At the PW91+SOC level, a (0001)-oriented rhombohedral Sb surface (t_film = 7.4 Å) (remark: doubtful) shows a work function of 4.4 eV. In experiments on Sb (rhombohedral, R-3m), the work function is 4.55 eV.
At the r2SCAN level, a (110)-oriented ordered Ta0.5Nb0.5Ru surface in P4/mmm, tetragonal (t_film = 4.3 Å) shows a work function of 4.4 eV.
At the PBEsol level, a (100)-oriented BaPtSi3 surface in I4mm, tetragonal (t_film = 4.4 Å) shows a work function of 3.6 eV.
According to LDA, the (100) surface of GaAl in Aem2 (9.1 Å film) has a work function of 4.2 eV.
At the PBE level, a (010)-oriented AgAl3 surface in C2/m, monoclinic (t_film = 5.9 Å) shows a work function of 4.3 eV.
According to r2SCAN, a (010) film of CoCuSi2 (about 11 Å thick (on the ordered crystal's own axes), with Ag for the outermost Cu) has a work function of 3.5 eV.
According to r2SCAN+rVV10, a (100)-oriented ordered W0.5Mo0.5N surface in Imm2, orthorhombic (t_film = 4.3 Å) has a work function of 4.3 eV.
According to LDA, a (001)-oriented TiNiGe surface in Pnma, orthorhombic (t_film = 10.5 Å) has a work function of 4.2 eV.
According to PBE, the (100) surface of Hf2GeSi3 in C2 (6.6 Å film) has a work function of 4.1 eV.
At the r2SCAN level, a (010) film of PtNiSi2 (about 12 Å thick (on the ordered crystal's own axes), with Pd for the outermost Pt) shows a work function of 4.3 eV.
At the r2SCAN level, a (010)-oriented ordered W0.5Mo0.5Si2 surface in P21/m, monoclinic (t_film = 9.1 Å) shows a work function of 4.3 eV.
At the PBE level, the (010) surface of orthorhombic Cu2GeSe3 in Imm2 (11.9 Å film) shows a work function of 4.8 eV.
At the PBE level, a free-standing 2D crystal of Ge2RhVTe6 shows a work function of 4.9 eV.
At the r2SCAN level, the (010) surface of CoCuGaAs in Pmn21 (17.3 Å film) shows a work function of 4.5 eV.
According to PBEsol, a (110)-oriented FeCo2Ni surface in P4/mmm, tetragonal (t_film = 6.9 Å) has a work function of 4.7 eV.
According to r2SCAN, a (11-20)-oriented Co2AsI surface in P-6m2, hexagonal (t_film = 10.8 Å) has a work function of 4.6 eV.